Computed values

formula, symmetry, case, theory, result
KRb3SeS4, R3m, -, DFT-PBE, energy of formation -0.67 eV per atom
perovskite magnesium metagermanate, -, "(100) surface plane, 5.1 Å thick", DFT-PBEsol, ionization potential 6.20 eV
SnGeSe2, Pmc21, -, DFT-PBEsol, calculated band gap 0.55 eV
CrOBr (chromium oxybromide), No. 59, "neutral V_Br, cell size N_atoms = 24", rev-vdW-DF2, calculated widest gap near the Fermi level 0.430 eV; calculated gap between filled and empty levels 0.430 eV